Calculated properties

With r²SCAN+rVV10, we obtain for the reaction La-O + CH3OH → La-OCH3 + H-O of one molecule with one La-O bond in La2Si2O7 (amorphous) (one representative bond of length 2.74 Å between the attacked La (bound to 7 O) and the departing O (bound to 4 La, at 94°, 105° and 133° to the bond)) (remark: this method missed its lab check on reaction energies; a learned potential made the glass; other bonds change too; the search is unsure in glasses with a metal) a reaction energy (from the free gas and the empty glass, negative if favourable) of 0.60 eV.
With HSE06, we obtain for an O vacancy next to 2 substitutional Al on 2 Hf sites near the amorphous SiO2/monoclinic HfO2(001) interface (0.2 Å from interface 1, on the monoclinic HfO2 side) (remark: one site in one model; includes a wider rearrangement of the stack; this method missed its lab check) a transition level above valence band of monoclinic HfO2 (-1/-2) of 4.34 eV.
Calculations on the dissociation of an isolated AlH(NiPr2) molecule into Al(NiPr2) and H⁻ upon capture of a free electron with CCSD(T)//ωB97X-D3(BJ) (remark: not checked against measurements) yield a thermochemical threshold energy at 0 K of 1.02 eV.
Calculations on the band of the Si-Si stretch of SiH2 bonded to C and Si (mixed with the motion of the slab's own bonds; one mode per cell) at the reacting site after the step SiH3CH3(g) → SiH2CH3* + H* (at the two atoms of one dimer (bare Si and bare Si)) on clean 2×1-reconstructed Si0.5Ge0.5(001) surface (2.5 nm² supercell) with rev-vdW-DF2 (remark: the product may have lower forms) yield a mean length of the stretching bonds of 2.348 Å.
Calculations on substitutional iridium on the gallium site (Ir_{Ga}) in CuAu-I ordered In0.5Ga0.5As (P-4m2) (ordered alloy, lowest-energy configuration for each charge state) with HSE06 (remark: the spin is unsure; not checked against measurements) yield a transition level above the valence band top at a hydrostatic volume change of -1.5% (+1/0) of 0.369 eV, a transition level above the valence band top at a hydrostatic volume change of +1.5% (+1/0) of 0.382 eV, a transition level above the valence band top at -2% biaxial strain in the (001) plane (+1/0) of 0.369 eV, a transition level above the valence band top at +2% biaxial strain in the (001) plane (+1/0) of 0.351 eV, a transition level above the valence band top at -1% strain under uniaxial stress along [100] of the tetragonal cell in the most favourable orientation (+1/0) of 0.367 eV and a transition level above the valence band top at +1% strain under uniaxial stress along [100] of the tetragonal cell in the most favourable orientation (+1/0) of 0.372 eV.
With r²SCAN ΔSCF on r²SCAN+rVV10 geometries, we obtain for a Ga atom (bonded to 3 Br, and to O of the surface) of intact adsorbed GaBr3 on hydroxylated α-Al2O3(0001) termination with 15.3 μ-OH/nm² (areal coverage of 0.73 per square nanometer) (remark: not checked against measurements) a core-level Ga 2p3/2 binding-energy shift (relative to Ga bonded to 3 Br in gaseous GaBr3) of -2.66 eV, an initial-state part of the Ga 2p3/2 shift (relative to Ga bonded to 3 Br in gaseous GaBr3) of -1.86 eV and a final-state (screening) part of the Ga 2p3/2 shift (relative to Ga bonded to 3 Br in gaseous GaBr3) of -0.80 eV.
Calculations on the reaction Mg(C5H5)2(g) + H* → MgC5H5* + C5H6(g) (exchange with a surface group; the molecule's C atom bonds to the surface group's H atom, and the rest of the molecule stays on the surface) at a surface N adatom on H-covered AlN(0001)-2×2 with N adatoms (1.00 nm² cell) with RPBE//r²SCAN+rVV10 (remark: not checked against measurements; a higher saddle may lie on the way; the saddle covers only a later part of the step; the saddle covers only part of the step) yield a reverse barrier (from the adsorbed products) of 0.86 eV.
Calculations on a Ga atom (bonded to 4 O; 3.86 Å from the defect) at an O vacancy holding one H (charge +1; as H on metal; the missing O was bonded to 3 Ga; nearest metals Ga at 1.9 Å, Ga at 2.2 Å, Ga at 2.2 Å, Ga at 3.2 Å and Ga at 3.4 Å) in a-Ga2O3 with r2SCAN (remark: such values missed their lab check; a learned potential made the glass) yield a quadrupole coupling C_Q of ⁷¹Ga of -31.3 MHz and a field-gradient asymmetry η of 0.12.
With harmonic transition-state theory on rev-vdW-DF2, we obtain for the reaction Zr(MeCp)2(CH3)* → Zr(MeCp)(CH3)* + (MeCp)* on Si-terminated ZrSi2(021) (axes c < a < b) (remark: this method missed its lab check on barriers; DFT didn't follow the whole path; further bonds break past the saddle) a log10 of the forward rate constant in s⁻¹ (200 °C) of 4.4, a log10 of the forward rate constant in s⁻¹ (300 °C) of 6.1, a log10 of the forward rate constant in s⁻¹ (400 °C) of 7.3 and a log10 of the backward rate constant in s⁻¹ (300 °C, per site at unit coverages) of 1.8.
With HISS, we obtain for an O vacancy with added 2 H near the interface of orthorhombic Hf0.5Zr0.5O2(100) on amorphous Al2O3 (0.0 Å into the amorphous Al2O3 from interface 1) (remark: one site in one model; the passivant doesn't stay bonded at the defect; a nearby site is lower; a lower state of another sort isn't counted; its depth differs with its charge; the same calculation in HSE06 missed its lab check) a transition level above valence band of orthorhombic Hf0.5Zr0.5O2 (+4/+2) of 3.47 eV.
With r2SCAN, we obtain for an In atom (bonded to 5 O; 2.80 Å from the defect) at an O vacancy with one H 2.1 Å away (charge -1; as H on metal; the missing O was bonded to 2 In and 1 Ga; the metals nearest to the vacant site are Ga at 1.5 Å, In at 1.7 Å, In at 2.3 Å, Ga at 3.8 Å and In at 3.9 Å) in amorphous In-Ga-Zn oxide (In:Ga:Zn = 2:1:1) (remark: such values missed their lab check, which had only other elements; a learned potential made the glass; metals trap two of the electrons, and in HSE06 such forms are almost never as stable as charge +1) a quadrupole coupling C_Q of ¹¹⁵In of -346 MHz and a field-gradient asymmetry η of 0.38.
With r2SCAN, we obtain for an O atom (bonded to 3 Ga; 2.80 Å from the defect) at interstitial H (charge -1; as a hydroxyl; nearest metals Ga at 2.2 Å, Ga at 2.2 Å, Zn at 2.4 Å, Ga at 2.9 Å and Ga at 3.1 Å) in amorphous gallium zinc oxide with an atomic Ga:Zn ratio of 2:1 (remark: such values missed their lab check; a learned potential made the glass; metals trap two of the electrons) a quadrupole coupling C_Q of ¹⁷O of 4.60 MHz and a field-gradient asymmetry η of 0.21.
With r²SCAN on HSE06 geometries, we obtain for C on O's site next to Sn on Hf's site in monoclinic HfO2 (P21/c) (charge -1, spin 1/2, on the O site with 4 Hf at a mean 2.20 Å, about C1 symmetry, nucleus: C with 1 Sn at 2.06 Å and 3 Hf at 2.24 to 2.31 Å, part of the defect and with the most spin) (remark: this charge is never the stable one) a net spin on the atom (in its Voronoi cell) of 0.720 electrons.
With HSE06, we obtain for a fluorine–fluorine defect pair (F_{i}–F_{O}) in monoclinic O2Zr (P2_1/c) (charge +1, spin 1/2, on the O site with 3 Zr at a mean 2.09 Å, about C1 symmetry, nucleus: Zr with 7 O at 2.06 to 2.32 Å and 1 F at 2.18 Å, 2.24 Å from the atom with the most spin) (remark: the isotropic part lacks core polarization) an axial ⁹¹Zr hyperfine coupling b (A∥ = a + 2b) of -1.27 MHz.
With DD-PBE0 on HSE06 geometries, we obtain for a gallium–aluminum defect pair (Ga_{Ti}–Al_{Ti}) in rutile O2Ti (P4_2/mnm) (charge -1, spin 1/2, about C1 symmetry, nucleus: Ti with 6 O at 1.88 to 2.01 Å, 4.52 Å from the atom with the most spin) (remark: this charge is never the stable one) an isotropic ⁴⁷Ti hyperfine coupling a of -0.23 MHz, an axial ⁴⁷Ti hyperfine coupling b (A∥ = a + 2b) of -0.18 MHz, a quadrupole coupling eQVzz/h of ⁴⁷Ti of -20.3 MHz and a net spin on the atom (in its Voronoi cell) of 0.000 electrons.
With PBEsol ΔSCF on r²SCAN geometries, we obtain for a hydrogen–hydrogen defect pair (H_{i}–H_{i}) in GaP (charge 0, atom: Ga with 4 P at 2.35 to 2.40 Å, 2.2 Å from the defect) (remark: such values missed their lab check, which had only other elements; one k-point can split like atoms by about 0.3 eV) a core-level Ga 2p binding-energy shift (relative to the perfect crystal) of 0.01 eV.
Calculations on a C atom (bonded to H and 2 C, and to Si of the surface) of intact adsorbed RuCp2 on bare NiSi(010), in the setting Pnma, whose b is the shortest axis (coverage 0.89 per nm²) with r²SCAN ΔSCF on r²SCAN+rVV10 geometries (remark: not checked against measurements; the thin slab distorts; the surface is metastable, as it has a lower form; partly dissociated, with a bond stretched by over 18%) yield a core-level C 1s binding-energy shift (relative to C bonded to H, 2 C and Ru in gaseous RuCp2, after adding the adsorbate-free surface's work function) of -1.03 eV, an initial-state part of the C 1s shift (relative to C bonded to H, 2 C and Ru in gaseous RuCp2, after adding the adsorbate-free surface's work function) of 1.10 eV and a final-state (screening) part of the C 1s shift (relative to C bonded to H, 2 C and Ru in gaseous RuCp2, after adding the adsorbate-free surface's work function) of -2.13 eV.
With TASK, we obtain for a Ga vacancy near the interface of Si3N4 on the polar faces of Al0.25Ga0.75N (5.8 Å deep in Al0.25Ga0.75N, measured from interface 1 (metal-polar (0001) face of Al0.25Ga0.75N against Si3N4), 4 N neighbours) (remark: one site in one model; the same calculation in HSE06 missed its lab check) a transition level above valence band of Al0.25Ga0.75N (0/-1) of 0.98 eV, a transition level above valence band of Al0.25Ga0.75N (-1/-2) of 1.55 eV and a transition level above valence band of Al0.25Ga0.75N (-2/-3) of 1.95 eV.
With r²SCAN on HSE06 geometries, we obtain for an iron–calcium defect pair (Fe_{Ga}–Ca_{Ga}) in GaN (charge +1, spin 5/2, about Cs symmetry, nucleus: N with 3 Ga at 1.97 Å and 1 Ca at 2.31 Å, 5.3 Å from the atom with the most spin) (remark: the ground state is unsure; in a test radical the isotropic part was over 25% off the all-electron value) an isotropic ¹⁴N hyperfine coupling a of 7.76 MHz and an axial ¹⁴N hyperfine coupling b (A∥ = a + 2b) of 5.74 MHz.
With ωB97M-V//r²SCAN+rVV10, we obtain for the ligand transfer F* + Hacac → acac* + HF, which hands acac to a top Al atom (originally bonded to 5 F) on α-AlF3(11-20) (1.39 nm² cell) (remark: r2SCAN+rVV10 missed its lab check on barriers; a lower path may exist; the saddle may be that of another motion) an activation barrier (from the adsorbed state) of 0.85 eV, a transition-state energy (relative to the separated reactants) of -1.60 eV and a reverse barrier (from the adsorbed products) of 0.85 eV.
With optB88-vdW//rev-vdW-DF2, we obtain for SiH2Cl on Si-terminated CoSi2(111) with 1.3 iPr-amd nm⁻² preadsorbed (1.49 nm² cell, iPr-amd: N,N'-diisopropylacetamidinate) (remark: the same calculation in rev-vdW-DF2 missed its lab check on clean surfaces) a formation energy (against SiH4(g), HCl(g) and H2(g)) of -1.71 eV.
Calculations on substitutional sodium on the gallium site (Na_{Ga}) in AsGa (charge -1, spin 1/2, about C3v symmetry, nucleus: Ga with 4 As at 2.45 to 2.46 Å, 4.2 Å from the atom with the most spin, mean of 3 alike) with r²SCAN on HSE06 geometries yield a net spin on the atom (in its Voronoi cell) of -0.002 electrons.
With rev-vdW-DF2, we obtain for atomic Cl on C2H5-precovered (5.5 nm⁻²) Al/Co-terminated CoAl(110) (0.91 nm² surface supercell) (remark: the layer rearranges into a higher form than its reference, and a lower one may exist; the search may have missed a lower arrangement of the layer) a net Bader charge on the adsorbate of -0.67 e, a work function change on adsorption of 0.39 eV and a highest harmonic wavenumber of the adsorbate of 226 cm-1.
With G0W0@ωB97X-D3(BJ)//ωB97X-D3(BJ), we obtain for gaseous TeCl(NHMe) (name: chloro(methylamido)tellurium) (remark: not checked against measurements) a binding energy of occupied level 8 (counted from the highest, with levels of like energy grouped) of 15.4 eV, a binding energy of occupied level 9 (counted from the highest, with levels of like energy grouped) of 16.5 eV, a binding energy of occupied level 10 (counted from the highest, with levels of like energy grouped) of 19.6 eV, a binding energy of occupied level 11 (counted from the highest, with levels of like energy grouped) of 22.3 eV, a binding energy of occupied level 12 (counted from the highest, with levels of like energy grouped) of 24.7 eV and a binding energy of occupied level 13 (counted from the highest, with levels of like energy grouped) of 27.9 eV.
Calculations on gaseous tmeda (name: tetramethylethylenediamine) with binary-encounter-Bethe (BEB) theory on G0W0 levels//ωB97X-D3(BJ) (remark: not checked against measurements) yield a total electron-impact ionization cross section at 70 eV of 23.0 Å², a total electron-impact ionization cross section at 100 eV of 22.4 Å², a total electron-impact ionization cross section at 200 eV of 17.7 Å², a total electron-impact ionization cross section at 500 eV of 10.4 Å² and a total electron-impact ionization cross section at 1000 eV of 6.27 Å².
With HSE06-D3(BJ)//r²SCAN+rVV10, we obtain for the etch step (*O)2SiF2 + HF(g) → (*O)SiF3 + *OH (HF breaking the Si-O back bond; once the site has reacted with 1 HF) on a-SiO2 (1.4 free OH nm⁻²) (Si center, neighbors before reaction F (1.58 Å), F (1.58 Å), O (1.59 Å) and O (1.61 Å), scission of the 1.59 Å bond, 1.45 nm² cell) (remark: one patch of a glass that a learned potential made; one site of one small amorphous model; other bonds change too; the product has a lower form; the surface is metastable, as it has a lower form) a theoretical gap of the thin slab with its surface states (with the products adsorbed) of 6.78 eV.
With RPBE-D3//r²SCAN+rVV10, we obtain for BCl3 on (111)-oriented diamond with a single hydrogen atom bonded to every surface carbon (molecular adsorption, coverage 1.14 nm⁻²) (remark: not checked against measurements) an adsorption energy (negative if bound) of -0.29 eV.
With rev-vdW-DF2, we obtain for H2O2(ad) → OOH(ad) + H(ad) on Cp/Rh(111) (Cp precoverage 1.9 × 10¹⁴ cm⁻²) (1.57 nm² surface supercell) (remark: this method missed its lab check on clean surfaces' barriers; a reactant or product has no intact minimum; the clean surface's value is doubtful; the clean surface's cell may differ in width; further bonds break past the saddle) an energy of the transition state less that on the clean surface, both relative to the gas of 0.03 eV.
With r²SCAN on r²SCAN+rVV10 geometries, we obtain for a C atom (in C6H16N2Zr; bonded to 3 H and N; one of 2 alike) of the adsorbed product of the step O-H* + O-Zr(NEtMe)3* → (O)2Zr(NEtMe)2* + HNEtMe (earlier: Zr(NEtMe)4 binds at O-H and loses NEtMe as HNEtMe) on hydroxylated hexagonal La2O3(0001), with 10.0 OH per nm² (coverage 0.83 per nm²) (remark: one of several forms of this termination; the surface is metastable, as it has a lower form; the product may have lower forms; a little less sure, as it converged slowly) a Bader charge of C (with the core hole, counting its charge) of -0.76 e and an adsorbate's gain of Bader electrons with the core hole (which overstates the charge transfer) of 0.14.
With r²SCAN+rVV10, we obtain for charge-compensated Y/Ce co-doped polar orthorhombic HfO2 (Pca2_1) with Y on 6.25% and Ce on 3.12% of cation sites and vacancies on 1.56% of O sites (no applied stress, one SQS realization with cell contents Hf29Y2CeO63) (remark: not checked against measurements) a Hill bulk modulus of 218 GPa and a Hill shear modulus of 108 GPa.
Calculations on one Ni adatom on the S-terminated face of free-standing Janus WSSe monolayer (2H phase) with rev-vdW-DF2 yield a most stable charge with Fermi level in mid gap of 0.00 e.
Calculations on Ta substituting for one Al atom at a depth of 4.2 Å in Al/Ru-terminated RuAl(110) with r²SCAN+rVV10 on rescaled rev-vdW-DF2 geometries (remark: the same calculation in rev-vdW-DF2 missed its lab check on pure metals; the slab may have a lower magnetic state) yield a substitution energy (Ta taken from solid Ta, Al returned to solid Al) of -0.52 eV.